| compound | space group | system | method | remark | result |
|---|---|---|---|---|---|
| BaSnP2O8 | C2/m, no. 12 | uniaxial strain ε = +1.6% along [001] | GGA-PBEsol | - | distance from tin to the furthest atom in its first coordination sphere 2.065 angstrom; average lateral strain -0.300 % |
| ordered YTa0.5Nb0.5O4 | C2, no. 5 | uniaxial strain ε = +3% along [010] | HSE06@PBE | - | calculated energy band gap 5.7 eV |
| ordered In0.125Ga0.625Al0.25S | P3m1, no. 156 | - | PBE+D3(BJ) | - | ΔE_f -0.7 eV/atom |
| ordered W0.5Mo0.5Te2 | - | atomically thin sheet | HSE | - | calculated lowest direct bandgap 1.479 eV |
| ordered Ba3Si0.5Ge0.5O5 | I-42m, no. 121 | (110) plane strained biaxially by -1% | r²SCAN | - | V/N 17 Å3/atom |
| STO | P4mm, no. 99 | - | MACE-MPA-0 (machine-learned potential) | - | energy difference ΔE with respect to the Pm-3m phase -1.31 meV per atom |
| Cd2Bi | P6/mmm | on the lattice of In2Bi | GGA-PBE | - | average nearest-neighbor distance ⟨d_NN⟩ 3.255 angstrom; average distance from the Cd site to its 11 nearest neighbors 3.462 angstrom |
| Li2InAlSe4 | I-4 | - | PET-MAD-S 1.6 (machine-learned potential) | - | V/N 25 Å3/atom |
| A15 Nb3Pt | Pm-3n | +2% biaxial strain in the (001) plane | GGA-PBE | - | N(E) within ~0.2 eV of E_F 1.268 states/eV per atom |
| PtNi3Ge2Si2 | Pm | - | r²SCAN | - | V/N 13 Å3/atom |
| ScPb2NbO6 | P4/mmm, no. 123 | - | WC | doubtful | directional harmonic mean hole mass ⟨1/m_h*⟩⁻¹ 0.451 m₀ |
| LaIrP | I4_1md, no. 109 | (110) plane strained biaxially by -2.25% | PET-OMAD-S (machine-learned potential) | - | strain energy 9.078 meV per atom; mean in-plane stress (negative in compression) -3.346 GPa |
| tetragonal Mn2Sb | P4/nmm | -1.5% uniaxial strain along [001] | GGA-PBE | doubtful | strain energy 1.392 meV per atom |
| Ta3SeS5 | - | atomically thin sheet | GGA-PBE | doubtful | vacuum work function 4.9 eV |
| W3Re | P2/m | - | PET-MAD-S 1.6 (machine-learned potential) | - | lowest optical phonon frequency at Γ (imaginary shown as negative) 100.7 cm⁻¹ |
| CaNi2Nb2O7 | I4/mmm, no. 139 | - | PBE+U | - | ΔE_f -2.3 eV/atom |
| W2Hf3C5 | I-4m2, no. 119 | - | PET-MAD-S 1.6 (machine-learned potential) | - | ΔE_f -0.2 eV/atom |
| HgZn2S3 | P3m1, no. 156 | - | HSE06@PBE | - | calculated energy band gap 1.3 eV |
| WS3 | P4/nmm | - | GGA-PBEsol | - | ΔE_f -0.1 eV/atom |
| Co7Ge2Si2 | P3m1, no. 156 | (10-10) plane strained biaxially by +1% | LDA | - | unit-cell edge length c 9.734 angstrom; crystal density 8.267 g/cc; average nearest-neighbor distance ⟨d_NN⟩ 2.261 angstrom; min. Si–1NN distance 2.207 angstrom; distance from silicon to the furthest atom in its first coordination sphere 2.592 angstrom; out-of-plane strain normal to (10-10) -0.929 % |
| GaTa | P6_3/mmc, no. 194 | - | GGA-PBE | - | average electron speed at the Fermi level 3.550 10⁵ m/s |
| ZrSn2STe4Se | - | sheet | SevenNet-0 (machine-learned potential) | doubtful: it relaxed to a cell whose proportions differ from the given one's by over 8% | ΔE_f -0.5 eV/atom |
| Hf2Ta3CrC6 | Cm, no. 8 | - | GGA-PBE | - | crystal density 12.49 g/cc; average nearest-neighbor distance ⟨d_NN⟩ 2.202 angstrom; lattice constant a 13.81 angstrom; b lattice parameter 3.193 angstrom; unit-cell edge length c 6.342 angstrom; β (conventional cell) 103.3 degrees |
| ordered WS1.5Se0.5 | - | atomically thin sheet | GGA-PBEsol | - | in-plane ⟨Y_2D⟩ 142.5 N/m |
| GeC2O6 | C222, no. 21 | - | r²SCAN | doubtful: it includes the strain energy of another functional's geometry | ΔE_f -1.0 eV/atom |
| Ag2SeBr6 | Fm-3m | - | r²SCAN | - | directional harmonic mean hole mass ⟨1/m_h*⟩⁻¹ 0.998 m₀ |
| In2Ga2N3As | Pm, no. 6 | uniaxial strain ε = -1.5% along [100] | HSE | doubtful: the step to a band edge, which was taken from another method's bands, may not hold here | calculated energy band gap 0.0 eV |
| Sr2CaTi3O9 | Cmmm, no. 65 | uniaxial strain ε = +1% along [010] | MACE-MPA-0 (machine-learned potential) | - | strain energy 0.978 meV per atom; longitudinal stress in uniaxial tension (+) or compression (−) 2.586 GPa |
| CuGaSn | I4mm, no. 107 | - | PET-OMat-S (machine-learned potential) | - | elastic modulus C11 76.21 GPa; elastic modulus C12 51.32 GPa; elastic modulus C13 46.86 GPa; elastic modulus C33 74.34 GPa; elastic modulus C44 -38.17 GPa |
| MoSTe | R3m | - | PBE+D3(BJ) | - | V/N 20 Å3/atom |
| Al4P2AsSb | Pmm2 | at 6 GPa | GGA-PBE | - | lowest optical phonon frequency at Γ (imaginary shown as negative) 62.31 cm⁻¹ |
| TiCoNiSi6 | P3m1 | -1% uniaxial strain along [1-100] | AM05 | doubtful: the average over energy may be far from the value at the Fermi level itself, and can even change the other way | N(E) within ~0.2 eV of E_F 0.247 states/eV per atom |